First-principles data

tetragonal Sr2CaPd4Sb3 (space group P-4m2, #115), neutral antimony monovacancy (5-fold site), supercell of 30 atoms by r²SCAN -> average outward displacement of the defect's nearest neighbors -0.601 Å, displacement d_max of the most displaced host atom 1.914 Å
two-layer pseudowollastonite (calcium metasilicate), indium substitutional on calcium (site 2 of 2), 1 out of 6 by AM05 -> total spin moment per cell 0.999 μ_B, max. atomic spin moment ms 0.444 μ_B
MgSiO3 post-perovskite (space group Cmcm), C substituting for O (site 2 of 2), 1 in 36 by HSE -> energy of substitution 8.4 eV
InGeS3, Te substituting for S in a sheet, 16.7% Te by HISS (remark: doubtful) -> electron affinity (EA) 4.2 eV